{"formula": "Cr", "sg": "Pm-3n", "case": "(100) surface, ending in half a plane of Cr over 3 Cr", "xc": "r2SCAN", "surface energy [J/m²]": 3.72, "measured": "Cr (Im-3m): mean surface energy = 2.3 J/m² (at the melting point)"}